Calculated properties

Within r2SCAN, HfCo4Zn (F-43m) is found to have a lightness (L*) of 80, a CIE 1976 a* coordinate of 2, a colour coordinate b* of 5 and a metric chroma C*ab of 5.
Within r2SCAN, LaPt₂Sn (#194) is found to have a lightness (L*) of 67, a CIE 1976 a* coordinate of 9, a colour coordinate b* of -2 and a metric chroma C*ab of 9.
TiWC (#14) was studied in r2SCAN, where its lightness (L*) equals 76, its CIE 1976 a* coordinate equals 1, its colour coordinate b* equals -1 and its metric chroma C*ab equals 1.
Within r2SCAN, Y₂Ga₂Al₃ (#12) is found to have a lightness (L*) of 81, a CIE 1976 a* coordinate of 0.00, a colour coordinate b* of 1 and a metric chroma C*ab of 1.
Within r2SCAN, YMgRhSi₂ (#12) is found to have a lightness (L*) of 75, a CIE 1976 a* coordinate of -2, a colour coordinate b* of 1 and a metric chroma C*ab of 2.
Within r2SCAN, TaMoGaC (#187) is found to have a lightness (L*) of 76, a CIE 1976 a* coordinate of -2, a colour coordinate b* of 2 and a metric chroma C*ab of 3.
Within r2SCAN, CaYCuZn (#216) is found to have a lightness (L*) of 66, a CIE 1976 a* coordinate of 6, a colour coordinate b* of -5 and a metric chroma C*ab of 8.
Y₂IrPd (#123) was studied in r2SCAN, where its lightness (L*) equals 72, its CIE 1976 a* coordinate equals 9, its colour coordinate b* equals 8 and its metric chroma C*ab equals 12.
WAl₆ (#63) was studied in r2SCAN, where its lightness (L*) equals 79, its CIE 1976 a* coordinate equals 1, its colour coordinate b* equals -2 and its metric chroma C*ab equals 2.
Within r2SCAN, V5Zn (C2/m) is found to have a lightness (L*) of 80, a CIE 1976 a* coordinate of 3, a colour coordinate b* of 1 and a metric chroma C*ab of 3.
TiSnBi (Fddd) was studied in r2SCAN, where its lightness (L*) equals 80, its CIE 1976 a* coordinate equals 1, its colour coordinate b* equals 1 and its metric chroma C*ab equals 1.
LaAgGa (#51) was studied in r2SCAN, where its lightness (L*) equals 76, its CIE 1976 a* coordinate equals -4, its colour coordinate b* equals 2 and its metric chroma C*ab equals 5.